First-principles data

tetragonal TiMoPd (P4/nmm, No. 129), lattice parameters set to VMoPd values by PET-OMAD-S (machine-learned potential) → frequency of the lowest Γ-point optical mode (negative values denote imaginary frequencies) 106.2 cm⁻¹